Relaxed structures from a DFT study of Mn on Al's site at the Al core of the 30° Shockley partial in AlAs (F-43m)

They can include metastable forms and reference structures, such as a clean host or a free molecule. Learned potentials proposed many of the starting structures, and made any amorphous part.

The defect in the dipole's cell (Al287As288Mn, net moment 4 μB), relaxed in r2SCAN:
576
Lattice="21.4726 -19.6914 0.9582 20.3661 19.6914 -0.876 0 0 16.0645" pbc="T T T"
As 12.512 9.418 -0.371
Al 14.849 10.23 -0.253
Al 28.767 10.236 -0.312
As 17.218 6.141 -0.201
As 24.185 6.131 -0.168
Al 26.496 6.948 -0.222
Al 19.543 6.952 -0.168
As 19.514 9.409 -0.186
As 26.463 9.405 -0.231
Al 21.835 10.223 -0.18
As 14.875 12.694 -0.232
Al 17.207 13.513 -0.16
Al 24.148 13.498 -0.178
As 21.944 2.854 -0.083
Al 17.288 3.687 -0.132
Al 24.255 3.673 -0.104
As 21.834 12.682 -0.149
As 17.271 15.974 -0.08
As 24.171 15.957 -0.105
Al 19.604 16.807 -0.052
Al 15.241 0.417 0.043
Al 22.067 0.398 0.042
As 12.995 -0.46 0.128
Al 26.896 -2.871 0.238
Al 13.015 -2.923 0.281
As 29.337 -6.959 0.391
As 31.68 -3.607 0.385
Al 10.743 -6.308 0.464
Al 31.665 -6.088 0.483
As 10.778 -3.896 0.469
As 8.4 -7.013 0.592
Al 6.102 -2.901 0.708
Al 34.034 -2.818 0.813
As 6.151 -0.427 0.848
As 41.265 -0.42 1.046
Al 3.912 0.445 0.951
Al 38.959 0.412 1.098
As 34.192 -0.368 1.174
As 4.237 2.887 1.202
Al 6.596 3.688 1.271
As 6.653 6.148 1.374
Al 34.535 3.745 1.457
As 34.581 6.196 1.502
As 32.225 3.022 1.625
Al 8.999 6.936 1.557
Al 11.346 10.265 1.614
As 11.441 2.82 1.666
As 13.707 6.14 1.713
Al 29.95 7.013 1.664
As 29.935 9.458 1.679
As 9.598 -0.614 1.755
Al 13.764 3.681 1.788
Al 27.721 3.682 1.842
As 20.708 6.132 1.849
As 27.66 6.144 1.78
Al 23.026 6.946 1.84
Al 16.039 6.955 1.793
As 16.022 9.415 1.767
As 22.992 9.404 1.825
Al 18.35 10.23 1.819
Al 25.307 10.218 1.786
As 18.363 12.691 1.85
As 25.298 12.675 1.814
As 18.459 2.861 1.899
As 25.417 2.857 1.91
Al 20.778 3.675 1.915
Al 20.687 13.51 1.868
As 20.739 15.971 1.948
Al 23.058 16.805 1.929
As 30.063 -0.433 1.954
Al 25.545 0.4 2.04
As 16.307 -0.414 2.107
As 23.243 -0.425 2.06
Al 11.787 0.405 2.055
Al 18.612 0.408 2.064
As 18.752 -16.817 2.189
Al 21.069 -15.987 2.158
As 21.14 -13.527 2.241
As 21.075 -3.694 2.187
Al 16.438 -2.871 2.213
Al 23.392 -2.879 2.194
Al 16.522 -12.692 2.299
Al 23.463 -12.708 2.252
As 16.528 -10.235 2.328
As 23.488 -10.248 2.283
Al 18.841 -9.422 2.284
Al 25.816 -9.433 2.328
As 18.819 -6.965 2.269
As 25.808 -6.973 2.302
Al 14.18 -6.165 2.35
Al 21.136 -6.15 2.254
As 14.139 -3.706 2.309
As 28.092 -3.694 2.284
Al 30.414 -2.834 2.322
Al 32.201 0.668 2.289
Al 28.136 -6.151 2.374
Al 9.564 -3.016 2.395
As 30.495 -10.279 2.473
Al 11.892 -9.451 2.462
As 11.879 -7.002 2.495
As 32.838 -6.948 2.52
Al 7.239 -6.207 2.613
Al 35.181 -6.157 2.722
As 7.254 -3.755 2.666
Al 7.502 0.417 2.734
As 35.236 -3.695 2.8
Al 37.59 -2.884 2.895
As 2.839 -0.422 2.965
Al 0.546 0.42 3.015
As 37.814 -0.429 3.089
Al 35.511 0.378 3.166
As 7.82 2.826 3.264
As 35.662 2.858 3.424
Al 33.431 6.995 3.533
Al 10.189 3.594 3.607
As 10.182 6.077 3.594
As 12.512 9.418 3.646
Al 31.144 3.821 3.676
As 31.102 6.256 3.665
Al 12.511 6.942 3.698
Al 28.778 10.245 3.704
As 14.944 2.857 3.836
As 28.889 2.858 3.84
As 17.212 6.133 3.816
As 24.192 6.135 3.848
Al 19.538 6.949 3.849
Al 26.503 6.956 3.792
As 19.514 9.409 3.829
As 26.47 9.415 3.785
Al 14.847 10.235 3.763
Al 21.836 10.227 3.835
As 14.868 12.7 3.784
Al 24.162 13.51 3.837
As 21.95 2.857 3.933
Al 17.277 3.675 3.888
Al 24.259 3.676 3.911
As 21.845 12.689 3.865
Al 17.202 13.512 3.86
As 17.258 15.973 3.946
As 24.217 15.975 3.908
Al 28.997 0.381 4.005
Al 19.589 16.804 3.968
As 19.797 -0.419 4.068
As 26.692 -0.423 4.074
Al 15.084 0.41 4.081
Al 22.098 0.402 4.06
As 22.22 -16.81 4.159
Al 17.597 -15.993 4.213
Al 24.551 -15.981 4.174
As 17.607 -3.696 4.217
As 24.574 -3.698 4.223
Al 19.914 -2.874 4.188
As 12.747 -0.428 4.192
As 17.666 -13.528 4.291
As 24.626 -13.522 4.263
Al 19.981 -12.706 4.257
Al 26.959 -12.707 4.33
As 19.999 -10.244 4.289
As 26.995 -10.242 4.349
Al 15.374 -9.429 4.349
Al 22.32 -9.427 4.287
As 15.353 -6.974 4.341
As 22.305 -6.968 4.27
Al 17.661 -6.152 4.279
Al 24.629 -6.155 4.296
Al 12.957 -2.882 4.301
Al 26.897 -2.871 4.262
As 13.068 -10.253 4.438
As 29.344 -6.948 4.405
As 31.705 -3.589 4.393
Al 29.33 -9.424 4.456
Al 10.688 -6.149 4.488
Al 31.674 -6.078 4.494
As 10.644 -3.657 4.5
As 8.393 -6.993 4.609
Al 6.173 -2.898 4.719
Al 34.086 -2.852 4.816
As 6.437 -0.432 4.812
Al 4.096 0.415 4.934
Al 32.289 0.665 4.887
As 41.217 -0.422 5.078
Al 38.922 0.416 5.137
As 34.435 -0.442 5.218
As 4.267 2.872 5.207
Al 6.614 3.679 5.269
As 6.663 6.143 5.377
Al 34.572 3.758 5.461
As 34.594 6.206 5.522
Al 9.004 6.938 5.566
Al 11.346 10.27 5.629
As 11.396 2.79 5.707
As 32.287 2.996 5.654
As 13.694 6.121 5.732
Al 29.953 7.009 5.694
As 29.937 9.455 5.699
Al 13.74 3.656 5.813
Al 27.723 3.683 5.836
As 27.661 6.144 5.794
Al 16.031 6.945 5.808
As 16.019 9.406 5.779
As 22.99 9.404 5.84
Al 18.348 10.225 5.834
Al 25.304 10.215 5.801
As 25.292 12.67 5.834
As 18.463 2.862 5.912
As 25.42 2.857 5.925
Al 20.78 3.677 5.928
As 20.708 6.134 5.863
Al 23.025 6.947 5.853
As 18.366 12.685 5.862
Al 20.689 13.509 5.88
Al 23.064 16.809 5.93
As 30.297 -0.357 6.004
Al 18.622 0.409 6.047
As 20.746 15.97 5.954
As 16.325 -0.421 6.059
As 23.251 -0.422 6.09
Al 25.557 0.401 6.073
As 18.746 -16.813 6.208
Al 21.064 -15.983 6.176
As 21.079 -3.691 6.21
Al 16.438 -2.877 6.212
Al 23.397 -2.876 6.215
As 21.139 -13.522 6.257
Al 16.534 -12.685 6.316
Al 23.461 -12.697 6.269
As 23.492 -10.237 6.298
Al 18.846 -9.418 6.303
Al 25.821 -9.422 6.346
As 18.822 -6.961 6.291
As 25.821 -6.959 6.318
Al 14.184 -6.171 6.349
Al 21.139 -6.148 6.273
As 14.14 -3.714 6.286
As 28.127 -3.667 6.297
Al 30.457 -2.793 6.334
Al 11.657 0.391 6.273
As 16.533 -10.229 6.35
Al 11.893 -9.456 6.445
As 11.881 -7.009 6.441
Al 28.152 -6.131 6.389
As 30.497 -10.276 6.486
As 32.836 -6.942 6.537
Al 7.233 -6.216 6.64
Al 9.535 -3.011 6.632
Al 35.181 -6.16 6.748
As 7.229 -3.769 6.72
As 35.233 -3.698 6.84
Al 37.583 -2.877 6.923
As 2.877 -0.415 6.91
Al 0.581 0.422 6.984
Al 7.367 0.441 6.957
As 37.786 -0.418 7.148
Al 35.494 0.448 7.245
As 9.54 -0.604 7.254
As 7.78 2.861 7.301
As 35.672 2.902 7.457
Al 33.43 7.006 7.549
Al 10.165 3.611 7.637
As 10.173 6.089 7.612
Al 31.137 3.747 7.677
As 31.119 6.202 7.676
Al 12.507 6.945 7.714
As 12.512 9.419 7.66
Al 28.767 10.237 7.717
As 14.966 2.86 7.848
As 17.216 6.142 7.831
Al 26.497 6.946 7.807
As 19.512 9.411 7.847
As 26.463 9.404 7.799
Al 14.851 10.226 7.777
As 14.878 12.687 7.797
As 21.946 2.856 7.948
As 28.867 2.886 7.856
Al 17.286 3.688 7.899
Al 24.257 3.675 7.925
As 24.185 6.132 7.863
Al 19.541 6.953 7.864
Al 21.833 10.224 7.852
As 21.833 12.683 7.883
Al 17.21 13.509 7.873
Al 24.147 13.499 7.854
As 24.169 15.959 7.928
Al 29.09 0.442 7.989
As 17.277 15.969 7.955
Al 19.61 16.806 7.981
As 19.762 -0.415 8.087
As 26.777 -0.408 8.077
Al 15.237 0.417 8.075
Al 22.073 0.4 8.075
As 22.231 -16.809 8.166
Al 17.615 -15.982 8.239
Al 24.561 -15.982 8.177
As 17.59 -3.688 8.234
As 24.593 -3.686 8.238
Al 19.902 -2.87 8.203
As 12.993 -0.46 8.159
As 17.674 -13.519 8.311
As 24.63 -13.522 8.27
Al 19.988 -12.7 8.276
Al 26.966 -12.715 8.339
As 20.007 -10.239 8.306
Al 22.326 -9.421 8.305
As 22.315 -6.962 8.286
Al 17.651 -6.147 8.297
Al 24.639 -6.145 8.312
Al 13.014 -2.923 8.313
Al 26.92 -2.862 8.274
As 26.997 -10.248 8.363
Al 15.364 -9.423 8.366
As 15.338 -6.965 8.361
As 29.342 -6.949 8.423
As 31.692 -3.591 8.421
As 13.049 -10.23 8.455
Al 29.33 -9.426 8.471
Al 10.742 -6.308 8.495
Al 31.671 -6.079 8.516
As 10.777 -3.896 8.501
As 8.399 -7.012 8.623
Al 6.101 -2.899 8.741
Al 34.056 -2.837 8.842
As 6.15 -0.426 8.88
Al 3.911 0.446 8.984
As 41.299 -0.423 9.079
Al 39.005 0.415 9.131
As 34.272 -0.388 9.199
As 4.236 2.889 9.233
Al 6.596 3.688 9.303
As 6.653 6.148 9.405
Al 34.568 3.762 9.503
As 34.591 6.209 9.539
Al 8.999 6.936 9.588
Al 11.345 10.265 9.646
As 11.44 2.82 9.698
As 32.26 3.029 9.698
As 13.706 6.14 9.744
Al 29.952 7.013 9.688
As 29.936 9.458 9.706
As 9.597 -0.614 9.788
Al 13.763 3.681 9.82
As 27.661 6.146 9.809
Al 16.039 6.955 9.826
As 16.021 9.414 9.8
Al 25.306 10.218 9.816
As 25.297 12.675 9.845
As 18.457 2.862 9.929
As 25.419 2.858 9.938
Al 20.776 3.677 9.943
Al 27.719 3.686 9.877
As 20.706 6.134 9.88
Al 23.024 6.948 9.871
As 22.991 9.405 9.856
Al 18.349 10.229 9.853
As 18.363 12.69 9.885
Al 20.686 13.51 9.902
As 20.739 15.97 9.984
Al 23.058 16.804 9.964
As 16.305 -0.414 10.137
As 23.263 -0.42 10.083
As 30.17 -0.394 10.075
Al 11.786 0.405 10.087
Al 18.609 0.41 10.092
Al 25.573 0.402 10.061
As 18.767 -16.813 10.225
Al 21.08 -15.983 10.191
As 21.082 -3.689 10.217
Al 16.438 -2.871 10.244
Al 23.4 -2.874 10.224
As 21.146 -13.523 10.273
Al 16.533 -12.684 10.333
Al 23.468 -12.704 10.285
As 23.493 -10.242 10.315
Al 18.846 -9.418 10.316
As 18.823 -6.961 10.301
As 25.817 -6.964 10.334
Al 21.14 -6.146 10.285
As 14.139 -3.705 10.34
As 28.116 -3.677 10.321
Al 32.352 0.676 10.328
As 16.533 -10.229 10.361
Al 25.821 -9.426 10.361
Al 14.18 -6.165 10.381
Al 28.146 -6.139 10.408
Al 9.563 -3.015 10.427
Al 30.448 -2.828 10.382
As 30.494 -10.278 10.504
Al 11.893 -9.45 10.493
As 11.879 -7.001 10.526
As 32.836 -6.948 10.554
Al 7.238 -6.205 10.643
As 7.253 -3.754 10.698
Al 35.184 -6.171 10.752
As 35.245 -3.715 10.828
Al 7.5 0.416 10.767
Al 37.596 -2.888 10.927
As 2.845 -0.422 11.002
As 37.86 -0.435 11.111
Al 0.554 0.42 11.056
Al 35.575 0.388 11.176
As 7.819 2.826 11.296
As 35.681 2.863 11.467
Al 10.188 3.593 11.639
As 10.181 6.076 11.626
Al 33.432 7.001 11.569
Al 31.126 3.839 11.722
As 31.099 6.27 11.692
Al 12.511 6.941 11.73
As 12.512 9.416 11.677
Al 28.777 10.247 11.731
As 17.212 6.133 11.849
Al 26.501 6.959 11.821
As 26.469 9.417 11.814
Al 14.847 10.233 11.797
As 14.866 12.698 11.821
As 14.943 2.858 11.868
As 28.873 2.872 11.879
Al 17.277 3.676 11.92
Al 24.255 3.677 11.938
As 24.19 6.136 11.877
Al 19.538 6.949 11.882
As 19.514 9.409 11.863
Al 21.836 10.226 11.868
As 21.845 12.688 11.899
Al 17.199 13.511 11.894
Al 24.163 13.509 11.869
As 24.217 15.974 11.942
As 21.947 2.858 11.96
As 17.255 15.971 11.983
Al 19.587 16.803 12.003
As 19.795 -0.419 12.092
As 26.697 -0.421 12.103
Al 15.084 0.41 12.112
Al 22.094 0.403 12.077
Al 28.998 0.4 12.088
As 22.223 -16.81 12.195
Al 24.552 -15.982 12.208
As 17.607 -3.695 12.248
Al 19.914 -2.874 12.217
As 12.747 -0.427 12.224
Al 17.611 -15.988 12.25
As 17.673 -13.523 12.326
As 24.626 -13.523 12.296
Al 19.986 -12.703 12.29
As 20.002 -10.241 12.321
Al 22.322 -9.425 12.319
As 22.306 -6.966 12.301
Al 17.662 -6.151 12.311
Al 24.631 -6.153 12.328
As 24.577 -3.696 12.254
Al 12.957 -2.882 12.333
Al 26.901 -2.871 12.296
Al 26.959 -12.709 12.362
As 26.993 -10.245 12.381
Al 15.374 -9.426 12.381
As 15.353 -6.972 12.373
As 29.34 -6.954 12.44
As 31.701 -3.603 12.448
As 13.068 -10.249 12.47
Al 29.328 -9.428 12.488
Al 10.688 -6.148 12.519
Al 31.669 -6.087 12.533
As 10.644 -3.656 12.532
As 8.393 -6.991 12.639
Al 6.174 -2.898 12.752
Al 34.087 -2.873 12.836
As 6.438 -0.432 12.847
Al 4.096 0.414 12.972
As 34.437 -0.467 13.139
As 41.216 -0.424 13.117
Mn 32.266 0.624 13.092
Al 38.919 0.413 13.179
As 4.267 2.871 13.242
Al 6.614 3.677 13.302
As 6.662 6.141 13.41
Al 34.544 3.761 13.491
As 34.596 6.21 13.554
Al 9.003 6.935 13.598
As 11.397 2.79 13.739
As 32.259 3.022 13.676
Al 29.946 7.021 13.723
As 29.933 9.464 13.728
Al 11.345 10.265 13.662
Al 13.741 3.656 13.846
As 13.694 6.121 13.765
As 27.654 6.153 13.825
Al 16.031 6.945 13.842
As 16.018 9.407 13.814
Al 25.305 10.214 13.833
As 18.463 2.861 13.943
Al 27.704 3.694 13.872
As 20.709 6.132 13.895
Al 23.026 6.945 13.886
As 22.991 9.402 13.872
Al 18.348 10.225 13.867
As 18.365 12.686 13.896
As 25.293 12.669 13.866
Al 20.688 13.508 13.913
As 25.405 2.858 13.953
Al 20.781 3.676 13.959
As 20.745 15.969 13.989
Al 23.064 16.808 13.964
As 16.326 -0.421 14.09
As 23.227 -0.426 14.11
As 30.214 -0.392 14.088
Al 18.624 0.408 14.076
Al 25.523 0.401 14.088
As 18.747 -16.816 14.246
Al 21.064 -15.985 14.212
As 21.075 -3.693 14.24
Al 16.439 -2.876 14.244
Al 23.391 -2.879 14.243
As 21.137 -13.525 14.291
Al 16.533 -12.682 14.349
Al 23.459 -12.702 14.302
As 23.487 -10.243 14.331
Al 18.845 -9.418 14.335
As 18.82 -6.961 14.323
Al 21.136 -6.15 14.305
As 14.14 -3.713 14.318
As 28.103 -3.694 14.333
Al 11.658 0.391 14.306
As 16.533 -10.227 14.382
Al 25.815 -9.431 14.379
As 25.809 -6.972 14.351
Al 14.184 -6.17 14.381
Al 28.138 -6.15 14.424
Al 30.42 -2.807 14.379
As 30.495 -10.28 14.518
Al 11.892 -9.454 14.478
As 11.881 -7.007 14.473
As 32.834 -6.95 14.572
Al 7.234 -6.218 14.672
Al 9.536 -3.011 14.665
Al 35.175 -6.158 14.784
As 7.231 -3.771 14.753
As 35.219 -3.696 14.879
As 2.872 -0.416 14.946
Al 37.568 -2.875 14.954
Al 0.572 0.42 15.024
Al 7.369 0.441 14.99
As 37.733 -0.413 15.171
Al 35.416 0.437 15.248
As 9.541 -0.605 15.288
As 7.781 2.86 15.334
As 35.649 2.891 15.479
As 10.173 6.089 15.645
Al 33.421 7.004 15.579
Al 10.166 3.611 15.67
Al 31.107 3.771 15.686
As 31.103 6.222 15.708
Al 12.508 6.944 15.747
As 14.967 2.86 15.881
As 28.843 2.88 15.88
Al 28.973 0.422 15.995
As 19.758 -0.417 16.119
As 26.684 -0.422 16.103
As 22.23 -16.812 16.202
Al 24.56 -15.985 16.212
Al 19.9 -2.872 16.235
Al 17.595 -15.991 16.268
As 17.667 -13.527 16.343
As 24.628 -13.526 16.303
Al 19.981 -12.706 16.308
As 20.001 -10.245 16.338
Al 22.32 -9.428 16.337
As 22.305 -6.97 16.318
Al 24.629 -6.155 16.344
Al 17.649 -6.148 16.329
As 17.588 -3.69 16.267
As 24.574 -3.698 16.27
Al 26.964 -12.719 16.372
As 26.994 -10.253 16.395
Al 15.362 -9.423 16.398
As 15.336 -6.966 16.393
As 13.047 -10.23 16.487
Al 29.328 -9.433 16.504
